{"formula": "KNpTiO5", "sg": "C2/c", "xc": "r²SCAN", "volume [Å^3/atom]": 16.3}
{"formula": "Y2MgIr3Si4", "sg": "P-4m2", "xc": "r²SCAN", "elastic constant C11 [GPa]": 217, "elastic constant C12 [GPa]": 104, "elastic constant C13 [GPa]": 129, "elastic constant C33 [GPa]": 240, "elastic constant C44 [GPa]": 68.4, "elastic constant C66 [GPa]": 38.8}
{"formula": "CaScAu2", "sg": "#123", "xc": "r²SCAN", "dNN(Sc–Au) [Å]": 2.88, "dNN(Ca–Au) [Å]": 3.19}
{"formula": "MgSn(AsO4)2", "sg": "#12", "xc": "r²SCAN", "K/μ": 1.48, "longitudinal wave speed cL [km s⁻¹]": 5.60, "shear wave velocity [km s⁻¹]": 3.34, "Debye velocity [km s⁻¹]": 3.70, "Debye temperature [K]": 477, "minimum lattice thermal conductivity [W/(m·K)]": 1.3}